Calculated properties

According to r²SCAN+D3(BJ), a neutral Fr vacancy in Fr2MoCl6 (Fm-3m) (36-atom cell, from the pure elements) (remark: doubtful: the cells may differ in a second way, such as a distortion that only some of them made, so their differences needn't come from the stated change) has a ΔE_f of 4.50 eV.
At the LDA level, a neutral Se vacancy (site 3 of 5) in Sn3GeS3Se5 (P3m1) (48-atom cell, from the pure elements) (remark: doubtful: it includes the strain energy of another functional's geometry) shows a ΔE_f of 1.39 eV.
According to PBEsol, neutral v(Ge) in BaAuAl2Ge (I4mm) (25-site supercell, all Δμ = 0 relative to the elemental phases) has a ΔE_f of 2.20 eV.
At the AM05 level, neutral v(Tl) (site 1 of 3) in Sr5Tl3 (Fmmm) (32-atom host supercell, Tl-rich regime) (remark: doubtful: it includes the strain energy of another functional's geometry) shows a ΔE_f of 1.81 eV.
According to r2SCAN, a neutral Mo-on-Te antisite in Mo2S3Te (C2/m) (24-atom cell, from the pure elements) (remark: doubtful: it includes the strain energy of another functional's geometry) has a ΔE_f of 3.89 eV.
According to r2SCAN, neutral v(Si) in SrPd2GaSi (P4/nmm) (40-site supercell, all Δμ = 0 relative to the elemental phases) has a ΔE_f of 1.42 eV.
At the PBEsol level, neutral Sr(i) in SrCu3O4 (P4/mmm) (32-site supercell, all Δμ = 0 relative to the elemental phases) shows a ΔE_f of -3.28 eV.
At the N12 level, a neutral C vacancy (site 5 of 7) in Hf3TaNb3C7 (Cm) (42-atom cell, from the pure elements) (remark: doubtful: it includes the strain energy of another functional's geometry) shows a ΔE_f of 0.25 eV.
According to r2SCAN, a neutral Mn-on-Ni antisite in Mn3Fe3Ni (R3m) (28-atom cell, from the pure elements) (remark: doubtful: the cell may not be fully relaxed) has a ΔE_f of 1.09 eV.
At the r2SCAN level, neutral Pt(i) in La3Pt4Ge4 (Immm) (33-site supercell, all Δμ = 0 relative to the elemental phases) shows a ΔE_f of -0.12 eV.
At the r2SCAN level, neutral As(Cr) in CrAsTe (P2_13) (24-site supercell, all Δμ = 0 relative to the elemental phases) shows a ΔE_f of 1.61 eV.
At the HSE06 level, a neutral Si vacancy (site 3 of 9) in Sn2GeSi9 (P3m1) (48-atom cell, from the pure elements) (remark: doubtful: it includes the strain energy of another functional's geometry) shows a ΔE_f of 2.49 eV.